compound; symmetry; case; method; remark; calculated band-gap energy [eV]
AuCoO₂; P6₃/mmc; -1.5% [0001] uniaxial strain; DFT-LDA; doubtful: the gap is so narrow that the bands may be crossed or inverted; 0.07
TaCo₂; C2/m; -; optB86b-vdW; -; 0.00